Computed values

Within HSE06 on r2SCAN geometries, an O atom (neighbours Ga at 1.87 Å (which has 4 O), Zn at 1.98 Å (4 O), In at 2.14 Å (5 O), Ga at 2.20 Å (5 O); 2.88 Å from the defect) at an O vacancy with one H 2.5 Å away (charge 0; as H on metal; the missing O was bonded to 3 In; the metals nearest to the vacant site are In at 2.1 Å, In at 2.1 Å, In at 2.2 Å, Zn at 2.9 Å and Ga at 3.5 Å) in a-InGaZnO4 model prepared by cooling at 3 K/ps (remark: not checked against measurements; a learned potential made the glass; it may ionize in a larger cell; this form is never the stable one in HSE06) is found to have an isotropic ¹⁷O hyperfine constant a_iso of -41.9 MHz, a smallest-magnitude ¹⁷O A-tensor principal component of -36.2 MHz, a principal ¹⁷O HFCC (middle in magnitude) of -36.5 MHz and a largest-magnitude principal component of the oxygen-17 hyperfine interaction of -52.9 MHz.